| Crystal | Space group | Theory | Remark | Formation energy from the elements [eV/atom] |
|---|---|---|---|---|
| Al1 Be1 Se4 Tl1 | I$\bar{4}$ | DFT-r2SCAN | - | -0.71 |
| Al2 Li2 Se1 Te3 | P3m1 | r²SCAN+rVV10 | - | -0.16 |
| Ge1 Mn1 Zn1 | P4/nmm | SevenNet-0 (machine-learned potential) | not the ground state | -0.05 |
| Br3 Cs2 I1 Pb1 | I4mm | DFT-r2SCAN | - | -1.69 |
| Ba1 Pt1 | P6$_{3}$/mmc | DFT-HSE06 | - | -0.88 |
| As1 B2 In2 N2 Sb1 | Cm | PET-OMat-S (machine-learned potential) | - | 0.05 |
| Bi3 Ga7 N1 P3 | R3m | DFT-PBEsol | - | 0.03 |
| InGa4P4Sb | R3m | r²SCAN+D4+SOC | doubtful: it includes the strain energy of another functional's geometry | -0.37 |
| Ag1 Br2 Na1 | R$\bar{3}$m | DFT (LDA) | - | -1.29 |
| Be1 Cd1 Se4 Zn2 | R3m | DFT-r2SCAN | - | -0.79 |
| ordered Sr$_{0.5}$Ba$_{0.5}$F$_{2}$ | R$\bar{3}$m | DFT-r2SCAN | - | -4.22 |
| B2 Hf1 Ni2 | I4/mmm | DFT (LDA) | doubtful: it includes the strain energy of another functional's geometry | -0.77 |
| La6 O2 Pb3 | I4/mmm | DFT-r2SCAN | - | -1.65 |
| Cu1 Gd1 Ge2 Mn1 | I$\bar{4}$m2 | N12 | - | -0.54 |
| Ca5 Mg1 S1 Se5 | Cm | DFT-PBEsol | - | -1.93 |
| BaCuZnIn | R3m | SevenNet-0 (machine-learned potential) | - | -0.22 |
| Mo2 S3 Se3 Ti1 | P3m1 | rVV10 | - | -0.77 |
| As2 Ga3 In3 Sb4 | P3m1 | DFT (LDA) | doubtful: it includes the strain energy of another functional's geometry | -0.09 |
| As1 Bi3 Se4 Zr4 | Cm | PET-OMAD-S (machine-learned potential) | - | -0.85 |
| Cd1 Hg2 S5 Zn2 | I$\bar{4}$m2 | DFT-r2SCAN | - | -0.64 |
| Ba4 Cd1 Pt4 Zn3 | Imm2 | PET-MAD-S 1.6 (machine-learned potential) | - | -0.74 |
| Fe2 O1 S3 Zn2 | C222 | DFT-HSE06 | - | -0.98 |
| Ag1 K1 O1 | P4/nmm | DFT-PBEsol | - | -0.49 |
| Al2 Mo1 Rh3 | P4/mmm | SevenNet-l3i5 (machine-learned potential) | - | -0.74 |